{"compound": "tilasite (MgCaAsO4F)", "system": "substitutional P on the As site, 1 in 4", "method": "LDA", "calculated maximum gap around the Fermi energy [eV]": 4.412, "calculated energy gap between occupied and unoccupied states [eV]": 4.412}
{"compound": "InAu5Pd6", "space_group": "Immm", "system": "neutral vacancy on the Pd sublattice (next to 6 Au, 2 In and 4 Pd), 36-atom cell, from the pure elements", "method": "r2SCAN+SOC", "remark": "doubtful: it includes the strain energy of another functional's geometry", "formation energy [eV]": 0.96}